Computed values

Within r²SCAN ΔSCF on r²SCAN+rVV10 geometries, an O atom (bonded to C, and to Si of the surface; O-C 1.20 Å, O-surface Si 1.95 Å) of intact adsorbed Mo(CO)6 on clean (100) surface of silicon with p(2×2) ordering of buckled dimers (areal coverage of 0.85 per square nanometer) (remark: its lab check passed, but had no case like this; at best metastable, as a reacted form is lower; less sure, as electrons probably drifted into a level that the hole pulls down) is found to have an O 1s core-level binding energy (CLBE, from the surface's pre-adsorption vacuum level, aligned to one measured peak) of 538.73 eV. A surface O atom (bonded to H and Zr, and to C of the adsorbate; 0.7 Å above the adsorbate-free surface's top heavy atom) beside intact adsorbed hexafluoroacetylacetone (enol) on hydroxylated monoclinic ZrO2(-111), with 4.5 bridging OH per nm² (coverage 0.75 per nm²) was studied in HSE06 ΔSCF on r²SCAN+rVV10 geometries (remark: its lab check passed, but had no case like this; at best metastable, as a reacted form is lower; a bond of the surface opens), where its O 1s core-level binding energy (CLBE, from the surface's pre-adsorption vacuum level, aligned to one measured peak) equals 537.94 eV and its oxygen 1s core-electron binding energy shift (ΔCEBE) from the same level in the substrate equals 3.30 eV. A surface O atom (bonded to 3 Hf; 1.7 Å below the surface's top heavy atom; one of 4 alike) of fluorinated m-HfO2(001) with 7.6 bridging F/nm² was studied in r²SCAN ΔSCF on r²SCAN+rVV10 geometries (remark: its lab check passed, but had no case like this; one of several forms of this termination; the surface is metastable, as it has a lower form), where its O 1s XPS binding energy on the vacuum scale with single-line experimental calibration equals 536.38 eV, its oxygen 1s core-electron binding energy shift (ΔCEBE) from the same level in the substrate equals -0.05 eV, its ΔBE_initial(O 1s) vs. substrate peak equals -0.26 eV and its relaxation contribution to the O 1s chemical shift with respect to the substrate peak equals 0.21 eV. Within HSE06 ΔSCF on r²SCAN+rVV10 geometries, a surface O atom (bonded to 2 Al, and to C of the adsorbate; 0.1 Å above the adsorbate-free surface's top heavy atom) beside intact adsorbed hexafluorobutadiene on Al2O3(0001) (α phase, clean surface) (areal coverage of 0.73 per square nanometer) (remark: its lab check passed, but had no case like this) is found to have an O 1s core-level binding energy (CLBE, from the surface's pre-adsorption vacuum level, aligned to one measured peak) of 537.89 eV and an oxygen 1s core-electron binding energy shift (ΔCEBE) from the same level in the substrate of 2.65 eV. An O atom (in OH; bonded to H, and to Si of the surface; accepting an H bond from O) of reacted H2O2 (split into OH (on Si) and OH (on Co and Si)) on pristine CoSi2(111) terminated by a complete Si–Co–Si triple layer (areal coverage of 0.91 per square nanometer) was studied in PBEsol ΔSCF on r²SCAN+rVV10 geometries (remark: its lab check passed, but had no case like this; other products may be lower), where its O 1s BE (vs. EF, one-point calibration to experiment) equals 531.67 eV. An O atom (in C9H17HfN2O3; bonded to C and O) of the adsorbed product of the step O-Hf(C5H5)(NMe2)2* + O3 → O-Hf(NMe2)2(C5H5O3)* (earlier: HfCp(NMe2)3 binds at O-H and loses NMe2 as HNMe2) on α-cristobalite SiO2 (101) with silanol number αOH = 4.9 nm⁻² (single silanols) (areal coverage of 0.61 per square nanometer) was studied in PBEsol ΔSCF on r²SCAN+rVV10 geometries (remark: its lab check passed, but had no case like this; the product may have lower forms; less sure, as electrons probably drifted into a level that the hole pulls down), where its O 1s core-level binding energy (CLBE, from the surface's pre-adsorption vacuum level, aligned to one measured peak) equals 538.92 eV and its oxygen 1s core-electron binding energy shift (ΔCEBE) from the same level in the substrate equals 0.98 eV. Within PBEsol ΔSCF on r²SCAN+rVV10 geometries, an O atom (in C5MoO5; bonded to C, and to Mo of the surface; O-C 1.18 Å, O-surface Mo 2.46 Å) of reacted Mo(CO)6 (split into C5MoO5 (on Mo and O) and CO (on Mo)) on O-covered Mo(110) (0.50 ML, threefold sites, 2×1) (areal coverage of 0.89 per square nanometer) (remark: its lab check passed, but had no case like this; other products may be lower) is found to have an O 1s BE (vs. EF, one-point calibration to experiment) of 532.00 eV. An O atom (in C2H3O2; bonded to C, and to 2 La of the surface; one of 2 alike) of reacted acetic acid (split into C2H3O2 (on La) and H (on O)) on La2O3(0001) (hexagonal phase, clean surface) (areal coverage of 0.83 per square nanometer) was studied in PBEsol ΔSCF on r²SCAN+rVV10 geometries (remark: its lab check passed, but had no case like this; other products may be lower; a little less sure, as it converged slowly), where its O 1s core-level binding energy (CLBE, from the surface's pre-adsorption vacuum level, aligned to one measured peak) equals 536.35 eV. Within PBEsol ΔSCF on r²SCAN+rVV10 geometries, a surface O atom (bonded to Ti, and to Mo of the adsorbate; 0.3 Å above the adsorbate-free surface's top heavy atom) beside the adsorbed product of the step O-H* + MoO2Cl2 → O-MoO2Cl* + HCl on TiO2(001) (anatase, hydroxylated, terminal OH at 4.7 nm⁻²) (areal coverage of 0.78 per square nanometer) (remark: its lab check passed, but had no case like this; the real surface's full reconstruction is left out; the product may have lower forms) is found to have an O 1s core-level binding energy (CLBE, from the surface's pre-adsorption vacuum level, aligned to one measured peak) of 536.20 eV and an oxygen 1s core-electron binding energy shift (ΔCEBE) from the same level in the substrate of 0.51 eV. Within PBEsol ΔSCF on r²SCAN+rVV10 geometries, an O atom (in C2F3O2; bonded to C, and to Si of the surface) of reacted CF3COOH (split into C2F3O2 (on Si) and H (on N)) on amorphous Si3N4 with 4.3 NH2 and 4.3 NH per nm² (coverage 0.86 per nm²) (remark: its lab check passed, but had no case like this; one small patch, and a learned potential made the glass; the surface is metastable, as it has a lower form; other products may be lower) is found to have an O 1s core-level binding energy (CLBE, from the surface's pre-adsorption vacuum level, aligned to one measured peak) of 537.74 eV. Within HSE06 ΔSCF on r²SCAN+rVV10 geometries, a surface O atom (bonded to H and Zn, and to Al of the adsorbate; donating an H bond to O; 1.3 Å below the adsorbate-free surface's top heavy atom) beside reacted AlMe3 (split into C2H6Al (on O) and CH3 (on Ga)) on non-crystalline InGaZnO4 carrying 6.9 OH per nm² of surface (areal coverage of 0.86 per square nanometer) (remark: its lab check passed, but had no case like this; one small patch, and a learned potential made the glass; the surface is metastable, as it has a lower form; other products may be lower) is found to have an O 1s core-level binding energy (CLBE, from the surface's pre-adsorption vacuum level, aligned to one measured peak) of 535.81 eV and an oxygen 1s core-electron binding energy shift (ΔCEBE) from the same level in the substrate of 1.28 eV. A surface O atom (bonded to Ir, and to C and Al of the adsorbate; 0.9 Å above the adsorbate-free surface's top heavy atom) beside reacted AlMeCl2 (split into AlCl2 (on Ir and O) and CH3 (on O)) on Ir(111)-(2×2) with 0.25 ML of O in fcc sites (areal coverage of 0.98 per square nanometer) was studied in r²SCAN ΔSCF on r²SCAN+rVV10 geometries (remark: its lab check passed, but had no case like this; other products may be lower), where its O 1s BE (vs. EF, one-point calibration to experiment) equals 531.06 eV. Within PBEsol ΔSCF on r²SCAN+rVV10 geometries, a surface O atom (bonded to H and 5 Mg; donating 2 H bonds to O; 0.1 Å above the adsorbate-free surface's top heavy atom) beside reacted acetic acid (split into C2H3O2 (on Mg) and H (on O)) on bare, unpassivated (100) MgO (areal coverage of 0.71 per square nanometer) (remark: other products may be lower) is found to have an O 1s core-level binding energy (CLBE, from the surface's pre-adsorption vacuum level, aligned to one measured peak) of 536.23 eV and an oxygen 1s core-electron binding energy shift (ΔCEBE) from the same level in the substrate of 2.19 eV.